DFT (LDA) run on GeSi5N8 in R-3m, In substituting for Ge, 1 in 4 (remark: doubtful) finished: net spin moment of the cell = 0.000 μB, largest spin moment on one atom = 0.000 μB